{"compound": "Hf5Ga3", "space_group": "P63/mcm", "system": "neutral Hf vacancy (8-fold site), 32-atom cell, Ga-rich", "method": "MS2", "remark": "doubtful: it includes the strain energy of another functional's geometry", "formation energy E_f [eV]": 2.1}